Calculated properties

Formula	Symmetry	Method	Result
cubic AlZnIrCo	F-43m	r2SCAN	mean atoms-in-molecules (AIM) basin volume for Co 12.9 Å^3; mean atoms-in-molecules (AIM) basin volume for Ir 23.1 Å^3; mean atoms-in-molecules (AIM) basin volume for Zn 10.2 Å^3; mean atoms-in-molecules (AIM) basin volume for Al 5.0 Å^3
cubic InPt4Er	F-43m	r2SCAN	5p orbital population per In atom (occupied states) 1.9; DOS-weighted average of E − EF over occupied In 5p states -4.30 eV
triclinic Ca3Cr3P4O16	P-1	r2SCAN+U	elastic constant C24 1.5 GPa; elastic constant C25 7.6 GPa; elastic constant C26 -5.8 GPa; elastic constant C34 -11.5 GPa; elastic constant C35 -5.5 GPa; elastic constant C36 -2.0 GPa
Ba2N2S	C2/c	r2SCAN+rVV10	Vzz(Ba) -9.17 ×10²¹ V/m²; Ba quadrupolar asymmetry parameter ηQ 0.43; Ba quadrupolar coupling constant CQ (absolute value) 52.4 MHz; highest Ba NQR frequency 27.0 MHz; Vzz(N) -1.53 ×10²¹ V/m²; N quadrupolar asymmetry parameter ηQ 0.29
monoclinic La6P2Te3S	C2/m	r2SCAN+rVV10	CIELAB lightness L* 52; a* value -9; color parameter b* -7; C* (CIELAB color) 12
cubic YbNaFr2I6	Fm-3m	r2SCAN+rVV10	density of states at the Fermi energy 0.69 per eV per atom
orthorhombic Nb2HfC3	Immm	r2SCAN	dNN(Nb–C) 2.25 Å; dNN(Hf–C) 2.26 Å
PbCdCoO4	Imma	r2SCAN+U	Bader partial charge averaged over Pb sites 2.07 e; Bader partial charge averaged over Cd sites 1.27 e; Bader partial charge averaged over Co sites 1.41 e; Bader partial charge averaged over O sites -1.19 e
tetragonal SnAg3Y4	I4/mmm	r2SCAN	ε2 at 3 eV excluding the intraband (Drude) term 10; ε2 at 5 eV excluding the intraband (Drude) term 6.8
monoclinic C16H13FN2O6	P21	r2SCAN+rVV10	2p orbital population per C atom (occupied states) 2.5; mean energy of the filled carbon 2p states measured from the valence band edge -4.84 eV; 1s orbital population per H atom (occupied states) 0.7; mean energy of the filled hydrogen 1s states measured from the valence band edge -5.44 eV; 2p orbital population per O atom (occupied states) 4.5; mean energy of the filled oxygen 2p states measured from the valence band edge -3.29 eV
monoclinic Sm2Na3SbTe6	C2/m	r2SCAN+rVV10	electron effective mass me* at 4° from the (001) normal 0.69 m_0; effective electron mass at 4° to the a direction 1.0 m_0; effective mass of electrons along the crystallographic b axis 1.6 m_0
tetragonal Hf3Si2	P4/mbm	r2SCAN	real permittivity ε′ at 633 nm 6.3; ε″(633 nm) 18
Y4P2SeS	P2/m	r2SCAN	dNN(Y–P) 2.76 Å; dNN(Y–S) 2.88 Å; dNN(Y–Se) 2.91 Å
cubic SnCd3Rb4Br12	Im-3m	r2SCAN+rVV10	formation energy per atom -1.38 eV per atom
trigonal holmium trihydride	P-3c1	r2SCAN	elastic constant C11 202 GPa; elastic constant C12 57.2 GPa; elastic constant C13 20.7 GPa; elastic constant C33 185 GPa; elastic constant C44 42.5 GPa; elastic constant C14 -1.6 GPa
cubic Ag7Sc	Fm-3m	r2SCAN	reflectivity at 450 nm 73 %; reflectivity at 550 nm 66 %; reflectivity at 633 nm 66 %; reflectivity at 650 nm 67 %